antifluorite Li2Te [Fm-3m, cubic], under uniaxial strain of +1.2% in the [111] direction
functional: vdW-DF
mean electron effective mass: 0.27 electron masses

CdZnSSe [R3m, rhombohedral]
functional: PBEsol
mean electron effective mass: 0.10 electron masses

3C-SiC
functional: optB88-vdW
mean electron effective mass: 0.30 electron masses
experiment: electron mass = 0.32 m_e (3C, conductivity)

zinc-blende BeSe, biaxially strained by -1.5% in the (001) plane
functional: PBEsol
mean electron effective mass: 0.34 electron masses